Calculated properties

With at 0 K, r²SCAN, we obtain for Ag4 O4 S1 Te1 in P213 a largest linear electro-optic coefficient at constant strain of 2.58 pm/V, a constant-strain n³r normalised by the permittivity along the field for the most favourable direction of 3.59 pm/V and a largest n³r at constant strain of 41.3 pm/V.